First-principles data

At the HSE06 on r2SCAN geometries level, an O atom (bonded to 1 In, 1 Ga and 1 Zn; 3.69 Å from the defect) at an O vacancy (charge +2; the missing O was bonded to 1 In, 1 Ga and 1 Zn; nearest metals In at 2.5 Å, Zn at 2.7 Å, Ga at 2.8 Å, Zn at 3.0 Å and In at 3.1 Å) in low-density a-InGaZnO$_4$ (ρ = 5.24 g/cm³) (remark: such values missed their lab check; a learned potential made the glass) shows a ¹⁷O QCC (C_Q) of 4.56 MHz. At the LAK on r2SCAN geometries level, an O atom (bonded to 3 In and 1 Zn; 3.65 Å from the defect) at an O vacancy holding one H (charge +1; as H on metal; the missing O was bonded to 1 In, 1 Ga and 1 Zn; nearest metals Ga at 1.7 Å, Zn at 1.9 Å, In at 2.9 Å, Zn at 3.5 Å and Ga at 3.5 Å) in amorphous In-Ga-Zn oxide (In:Ga:Zn = 1:2:1) (remark: such values missed their lab check; a learned potential made the glass; includes a lasting rearrangement of the glass) shows a ¹⁷O QCC (C_Q) of -2.53 MHz. According to LAK on r2SCAN geometries, an O atom (bonded to 2 In and 2 Zn; 2.46 Å from the defect) at an O vacancy (charge +2; the missing O was bonded to 2 In and 2 Zn; nearest metals In at 2.0 Å, Zn at 2.4 Å, In at 2.7 Å, Zn at 2.8 Å and In at 3.4 Å) in amorphous In-Ga-Zn oxide (In:Ga:Zn = 4:1:1) (remark: such values missed their lab check; a learned potential made the glass; includes a lasting rearrangement of the glass) has a ¹⁷O QCC (C_Q) of -2.41 MHz. According to r2SCAN meta-GGA, an O atom (bonded to 3 In and 1 Zn; 3.96 Å from the defect) at an O vacancy holding one H (charge +1; as H on metal; the missing O was bonded to 1 In and 3 Zn; nearest metals Zn at 2.0 Å, Zn at 2.1 Å, Zn at 2.4 Å, In at 2.5 Å and In at 3.0 Å) in amorphous In-Ga-Zn oxide (In:Ga:Zn = 3:1:1) (remark: such values missed their lab check; a learned potential made the glass) has a ¹⁷O QCC (C_Q) of -2.32 MHz and an asymmetry parameter η of the electric field gradient tensor of 0.40. According to LAK on r2SCAN geometries, an O atom (bonded to 2 In and 1 Ga; 2.88 Å from the defect) at interstitial H (charge -1; as H on metal; nearest metals Zn at 1.7 Å, In at 1.9 Å, Ga at 2.4 Å, Zn at 3.2 Å and In at 3.3 Å) in amorphous phase of In-Ga-Zn-O with 3:1:2 cation stoichiometry (remark: such values missed their lab check; a learned potential made the glass; usually not the lowest form at this charge) has a ¹⁷O QCC (C_Q) of 4.00 MHz. At the HSE06 on r2SCAN geometries level, an O atom (bonded to 2 Ga and 1 Zn; 2.64 Å from the defect) at an O vacancy holding one H (charge +1; as H on metal; the missing O was bonded to 3 Ga; nearest metals Ga at 1.9 Å, Ga at 2.4 Å, Ga at 2.6 Å, Ga at 3.0 Å and Zn at 3.3 Å) in amorphous ternary oxide containing gallium and zinc in a mole ratio of 2 to 1 (remark: such values missed their lab check; a learned potential made the glass; includes a lasting rearrangement of the glass) shows a ¹⁷O QCC (C_Q) of 4.95 MHz. At the r2SCAN meta-GGA level, an O atom (bonded to 2 Ga and 1 Zn at 1.82 to 1.95 Å) in amorphous In-Ga-Zn oxide (In:Ga:Zn = 5:1:6) (defect-free, quenched sample 4) (remark: such values missed their lab check; a learned potential made the glass) shows a ¹⁷O QCC (C_Q) of 5.20 MHz and an asymmetry parameter η of the electric field gradient tensor of 0.33. At the HSE06 on r2SCAN geometries level, an O atom (bonded to 2 Ga and 1 Zn at 1.86 to 2.05 Å) in amorphous phase of In-Ga-Zn-O with 1:3:6 cation stoichiometry (pristine, quenched model 3) (remark: such values missed their lab check; a learned potential made the glass) shows a ¹⁷O QCC (C_Q) of -5.09 MHz. At the r2SCAN meta-GGA level, an O atom (bonded to 2 In and 2 Zn; 3.96 Å from the defect) at an O vacancy holding two H (charge 0; as two H on metals; the missing O was bonded to 4 In; nearest metals In at 2.3 Å, In at 2.6 Å, In at 2.6 Å, In at 2.8 Å and Zn at 3.0 Å) in amorphous ternary oxide containing indium and zinc in a mole ratio of 1 to 2 (remark: such values missed their lab check; a learned potential made the glass) shows a ¹⁷O QCC (C_Q) of -2.47 MHz and an asymmetry parameter η of the electric field gradient tensor of 0.81. According to LAK on r2SCAN geometries, an O atom (bonded to 2 In and 2 Zn; 3.06 Å from the defect) at an O vacancy holding one H (charge -1; as H on metal; the missing O was bonded to 2 In and 1 Zn; nearest metals In at 1.7 Å, In at 2.1 Å, Zn at 2.1 Å, In at 3.4 Å and In at 3.5 Å) in amorphous phase of In-Ga-Zn-O with 4:2:3 cation stoichiometry (remark: such values missed their lab check; a learned potential made the glass; metals trap two of the electrons, and in HSE06 such forms are almost never as stable as charge +1) has a ¹⁷O QCC (C_Q) of 1.70 MHz. According to LAK on r2SCAN geometries, an O atom (bonded to 3 In; 3.23 Å from the defect) at an O vacancy (charge 0; the missing O was bonded to 1 In and 2 Ga; nearest metals Ga at 1.5 Å, In at 1.9 Å, Ga at 2.4 Å, Ga at 2.7 Å and Ga at 3.5 Å) in amorphous ternary oxide containing indium and gallium in a mole ratio of 3 to 1 (remark: such values missed their lab check; a learned potential made the glass) has a ¹⁷O QCC (C_Q) of 5.38 MHz. According to LAK on r2SCAN geometries, an O atom (bonded to 4 In at 2.15 to 2.33 Å) in amorphous ternary oxide containing indium and zinc in a mole ratio of 5 to 1 (pristine, quenched model 1) (remark: such values missed their lab check; a learned potential made the glass) has a ¹⁷O QCC (C_Q) of -2.38 MHz. According to r2SCAN with semicore states, an O atom (bonded to 2 In and 2 Ga at 1.95 to 2.28 Å) in amorphous In-Ga oxide (In:Ga = 1:5) (defect-free, quenched sample 1) (remark: such values missed their lab check; a learned potential made the glass; the sign means little, as η is near 1) has a ¹⁷O QCC (C_Q) of 1.95 MHz. At the r2SCAN meta-GGA level, an O atom (bonded to 1 In and 2 Ga; 3.93 Å from the defect) at interstitial H (charge +1; as a hydroxyl; nearest metals Zn at 2.4 Å, Zn at 2.5 Å, In at 2.6 Å, Ga at 2.6 Å and In at 2.7 Å) in amorphous In-Ga-Zn oxide (In:Ga:Zn = 1:3:2) (remark: such values missed their lab check; a learned potential made the glass) shows a ¹⁷O QCC (C_Q) of 6.45 MHz and an asymmetry parameter η of the electric field gradient tensor of 0.54. At the HSE06 on r2SCAN geometries level, an O atom (bonded to 1 Ga and 2 Zn; to 1 In, 1 Ga and 2 Zn without the defect; 3.55 Å from the defect) at interstitial H (charge -1; as a hydroxyl; nearest metals Zn at 2.4 Å, Ga at 2.6 Å, Ga at 2.7 Å, Zn at 3.0 Å and Ga at 3.0 Å) in amorphous phase of In-Ga-Zn-O with 1:1:2 cation stoichiometry (remark: such values missed their lab check; a learned potential made the glass; metals trap two of the electrons, and in HSE06 such forms are almost never as stable as charge +1) shows a ¹⁷O QCC (C_Q) of 3.75 MHz. According to LAK on r2SCAN geometries, an O atom (bonded to 1 In, 1 Ga and 1 Zn; 2.67 Å from the defect) at interstitial H (charge +1; as a hydroxyl; nearest metals In at 2.6 Å, In at 2.8 Å, In at 2.8 Å, In at 3.0 Å and Ga at 3.1 Å) in amorphous phase of In-Ga-Zn-O with 2:1:1 cation stoichiometry (remark: such values missed their lab check; a learned potential made the glass) has a ¹⁷O QCC (C_Q) of 5.20 MHz. According to r2SCAN meta-GGA, an O atom (bonded to 3 In and 1 Zn; 3.32 Å from the defect) at an O vacancy holding one H (charge +1; as H on metal; the missing O was bonded to 1 In and 3 Zn; nearest metals Zn at 1.9 Å, Zn at 2.0 Å, Zn at 2.2 Å, In at 2.4 Å and Zn at 3.0 Å) in amorphous In-Zn oxide (In:Zn = 1:1) (remark: such values missed their lab check; a learned potential made the glass) has a ¹⁷O QCC (C_Q) of -1.98 MHz and an asymmetry parameter η of the electric field gradient tensor of 0.81.